Calculated properties

Within HSE06, a (110) slab of monoclinic BiRuO4 (bismuth ruthenium oxide) [No. 15] (O-terminated, with Bi beneath, from the bulk band edges) is found to have an IP of 6.35 eV.
Ge_As in hexagonal BaAgAs (barium silver arsenide) [No. 194] was studied in HSE06, where its (-/0) charge transition level above the VBM equals 0.00 eV and its (-/0) charge transition level below the CBM equals 0.69 eV.